1. hexagonal WC, ε_[0001] = +2.4%, uniaxial: rev-vdW-DF2 theoretical energy band gap 0.00 eV [experiment: unstrained WC (P-6m2): band gap 0 eV (a metal, no gap)]
2. ScRhPtSn (I-4m2): HSE06 theoretical energy band gap 0.00 eV
3. Cu6Ag2Ge (Imm2): r²SCAN theoretical energy band gap 0.00 eV
4. Ge5Si (I-4m2): rSCAN theoretical energy band gap 0.66 eV
5. Cu3Ga3SiSe8 (P-4): HSE06 theoretical energy band gap 1.99 eV
6. Ti2VSi2 (P4/mbm), ε_[110] = +1%, uniaxial: HSE06 theoretical energy band gap 0.00 eV
7. WCo3AlCu (I4/mmm): HSE06 (remark: doubtful: it relaxed to a cell whose proportions differ from the given one's by over 8%) theoretical energy band gap 0.00 eV
8. AgF3 (P6322), on the lattice of CuF3: HISS theoretical energy band gap 0.00 eV